DFT results

Compound, System, Functional, Remark, Bond dissociation energy at 0 K [eV]
removal of one fluorine atom from an isolated HfF3 molecule to leave HfF2, -, CCSD(T)//ωB97X-D3(BJ), not checked against measurements; the spin-orbit correction may lower a closed shell slightly too much, 6.55
gas-phase dissociation SiH3(vinyl) → SiH3 + C2H3, -, CCSD(T)//ωB97X-D3(BJ), not checked against measurements, 4.07
removal of one hydrogen atom from an isolated (CF3)2CHOH molecule to leave CF3CH(O)CF3, parent molecule: hexafluoroisopropanol, ωB97M-V//ωB97X-D3(BJ), not checked against measurements, 4.62
Co(SiH3)(CO) + CO dissociation channel of the isolated Co(SiH3)(CO)2 molecule, -, PBE0-D3(BJ)//ωB97X-D3(BJ), not checked against measurements; a ground state's spin is unsure, 1.00